Simulation summary

crystal, functional, remark, work function of the separated electrode [eV], unrelaxed work of separation [J/m2]
interface between LaSi and a-ZrO2, r2SCAN meta-GGA, a learned potential made the glass, 2.70, 3.15
CaRu on amorphous ZrO2, r2SCAN meta-GGA, a learned potential made the glass, 2.85, 2.95
interface between Cd3Ta and a-ZrO2, r2SCAN meta-GGA, a learned potential made the glass, 3.87, 0.728
interface between Pb3W and a-HfSiO4, r2SCAN meta-GGA, a learned potential made the glass, 3.85, 0.184